Simulation summary

## (110)-oriented GdMg3 surface [Fm-3m], film 7.7 angstroms in thickness
optB86b-vdW+U+SOC results
remark: not the ground state; doubtful
density of states N(E) averaged over approximately E_F ± 0.2 eV: 0.828 states/eV per atom

## (0001)-oriented GaZn8Au6 surface [R-3], film 10.7 angstroms in thickness
GAM results
density of states N(E) averaged over approximately E_F ± 0.2 eV: 0.365 states/eV per atom

## Zr6PdIn [I4/mmm], (100) surface, 4.4 Å film
r2SCAN results
density of states N(E) averaged over approximately E_F ± 0.2 eV: 1.024 states/eV per atom

## (110)-oriented ordered Ta0.5Nb0.5Mo surface [P4/mmm], film 6.8 angstroms in thickness
PBEsol results
density of states N(E) averaged over approximately E_F ± 0.2 eV: 1.153 states/eV per atom

## (100)-oriented FeZr2Si2 surface [P4/mbm], film 6.1 angstroms in thickness
BEEF-vdW results
density of states N(E) averaged over approximately E_F ± 0.2 eV: 0.843 states/eV per atom

## (010)-oriented Ni5Si2 surface [Cccm], film 11.0 angstroms in thickness
LDA results
density of states N(E) averaged over approximately E_F ± 0.2 eV: 0.689 states/eV per atom

## (10-10)-oriented ZnCuY surface [P-62m], film 12.2 angstroms in thickness
HSE06 results
remark: doubtful
density of states N(E) averaged over approximately E_F ± 0.2 eV: 0.739 states/eV per atom

## NbV2 [P63/mmc], (10-10) surface, 13.1 Å film
PBEsol results
density of states N(E) averaged over approximately E_F ± 0.2 eV: 1.113 states/eV per atom

## VMo3 [Immm], (010) surface, 10.9 Å film
PBEsol results
density of states N(E) averaged over approximately E_F ± 0.2 eV: 0.813 states/eV per atom

## La6Co2Ni [P-31m], (11-20) surface, 10.3 Å film
mBEEF results
density of states N(E) averaged over approximately E_F ± 0.2 eV: 0.957 states/eV per atom

## NiPd6Cr2 [Fmmm]
PBEsol results
remark: not the ground state
density of states N(E) averaged over approximately E_F ± 0.2 eV: 1.318 states/eV per atom
DOS spin polarization near E_F: 61.15 %
Voigt–Reuss–Hill shear modulus: 74.60 GPa
VRH Young's modulus: 198.3 GPa
maximum atom-resolved spin moment: 2.352 Bohr magnetons
Poisson's ratio ν_H in the Hill approximation: 0.329

## (100)-oriented SnPd2BaSb surface [P4/nmm], film 9.3 angstroms in thickness
MS-PBEl results
density of states N(E) averaged over approximately E_F ± 0.2 eV: 0.654 states/eV per atom

## Hf2Sc2N3 [C2/m]
LDA results
density of states N(E) averaged over approximately E_F ± 0.2 eV: 0.308 states/eV per atom

## Zr3Fe2Si4, slab model of the (010) surface, around 8 Å in thickness, indices relative to the ordered structure's axes, outermost Fe exchanged for Mn
HSE06 results
density of states N(E) averaged over approximately E_F ± 0.2 eV: 0.344 states/eV per atom
DOS spin polarization near E_F: -8.05 %
maximum atom-resolved spin moment: 3.931 Bohr magnetons

## W2B [I4/mcm], (101) surface, 5.4 Å film
PBEsol results
density of states N(E) averaged over approximately E_F ± 0.2 eV: 0.721 states/eV per atom

## (110)-oriented Al2YLa surface [P4/mmm], film 20.6 angstroms in thickness
vdW-DF3-opt1 results
density of states N(E) averaged over approximately E_F ± 0.2 eV: 0.554 states/eV per atom

## (100)-oriented Zn5Ag4 surface [I4/mmm], film 12.4 angstroms in thickness
OFR2 results
density of states N(E) averaged over approximately E_F ± 0.2 eV: 0.288 states/eV per atom

## (010)-oriented Y6CSe3S2 surface [C2/m], film 17.4 angstroms in thickness
optB86b-vdW results
density of states N(E) averaged over approximately E_F ± 0.2 eV: 0.534 states/eV per atom

## (010)-oriented TiScN surface [Pnma], film 9.4 angstroms in thickness
MS-PBEl results
density of states N(E) averaged over approximately E_F ± 0.2 eV: 0.803 states/eV per atom

## (001)-oriented RhMg2 surface [Cmcm], film 13.4 angstroms in thickness
vdW-DF3-opt1 results
density of states N(E) averaged over approximately E_F ± 0.2 eV: 0.356 states/eV per atom

## ZnPtTi4, slab model of the (101) surface, ca. 9 Å thick, outermost titanium exchanged for hafnium
HSE03 results
density of states N(E) averaged over approximately E_F ± 0.2 eV: 0.732 states/eV per atom

## (100)-oriented AuPd3 surface [I4/mmm], film 7.9 angstroms in thickness
LDA results
density of states N(E) averaged over approximately E_F ± 0.2 eV: 1.707 states/eV per atom

## ScHfIr2, (100) film, about 9 Å thick ({110} on the underlying cubic axes), with Pt for the outermost Ir
HSE06 results
density of states N(E) averaged over approximately E_F ± 0.2 eV: 0.413 states/eV per atom

## (001)-oriented PdAsS surface [P2_13], film 5.9 angstroms in thickness
v2-sregTM results
density of states N(E) averaged over approximately E_F ± 0.2 eV: 0.456 states/eV per atom